Calculated properties

crystal  space group  case  functional  Fermi velocity averaged over the Fermi surface [×10⁵ m/s]
K$_{2}$Ni$_{12}$As$_{7}$  P-6  after r2SCAN structural relaxation  DFT-HSE06  3.85